Task: estimate the r²SCAN result for CaFeO3 (Imma, #74).
Answer: density 4.53 g/cm3, energy relative to competing phases 7 meV atom⁻¹, cohesive energy Ec 5.32 eV per atom and DOS(EF) 0.18 per eV per atom